DFT results

1. Al3Ir (space group P63/mmc), free-standing wire, 0.56 nm across and running along [10-10],, 12 atoms/cell, cell formula Al9Ir3: DFT (r2SCAN) share of the bulk's bonds lost in the ideal cut (bonds of up to 3.06 Å) 40 %, share of undercoordinated atoms in the ideal cut 92 %
2. tantalum carbide (space group Fm-3m), free-standing wire, 0.62 nm across and running along [100],, 12 atoms/cell, cell formula Ta6C6: DFT (r2SCAN) share of the bulk's bonds lost in the ideal cut (bonds of up to 2.68 Å) 28 %, share of undercoordinated atoms in the ideal cut 100 %
3. palladium monosilicide (space group Pnma), free-standing wire, 0.61 nm across and running along [001],, 12 atoms/cell, cell formula Pd6Si6: DFT (r2SCAN) share of the bulk's bonds lost in the ideal cut (bonds of up to 2.93 Å) 41 %, share of undercoordinated atoms in the ideal cut 92 %
4. ditungsten nitride (space group I41/amd), free-standing wire, 0.59 nm across and running along [001],, 18 atoms/cell, cell formula W12N6: DFT (r2SCAN) share of the bulk's bonds lost in the ideal cut (bonds of up to 2.53 Å) 28 %, share of undercoordinated atoms in the ideal cut 89 %
5. Cu2Al3 (space group P-3m1), free-standing 0.99 nm diameter [10-10] nanowire, 38 atoms per repeat, as Al22Cu16: DFT (r2SCAN) share of the bulk's bonds lost in the ideal cut (bonds of up to 3 Å) 23 %, share of undercoordinated atoms in the ideal cut 74 %
6. OsAl (space group Pm-3m), free-standing 0.59 nm diameter [100] nanowire, 6 atoms per repeat, as Al3Os3: DFT (r2SCAN) share of the bulk's bonds lost in the ideal cut (bonds of up to 3.12 Å) 43 %, share of undercoordinated atoms in the ideal cut 100 %
7. Pt2Al3 (space group P-3m1), free-standing wire, 0.75 nm across and running along [10-10],, 20 atoms/cell, cell formula Al12Pt8: DFT (r2SCAN) share of the bulk's bonds lost in the ideal cut (bonds of up to 3.09 Å) 32 %, share of undercoordinated atoms in the ideal cut 90 %
8. triniobium aluminide (space group Pm-3n), free-standing wire, 0.83 nm across and running along [100],, 16 atoms/cell, cell formula Al4Nb12: DFT (r2SCAN) share of the bulk's bonds lost in the ideal cut (bonds of up to 3.49 Å) 35 %, share of undercoordinated atoms in the ideal cut 88 %
9. ScAl (space group Pm-3m), free-standing 0.77 nm diameter [111] nanowire, 14 atoms per repeat, as Al7Sc7: DFT (r2SCAN) share of the bulk's bonds lost in the ideal cut (bonds of up to 3.51 Å) 37 %, share of undercoordinated atoms in the ideal cut 86 %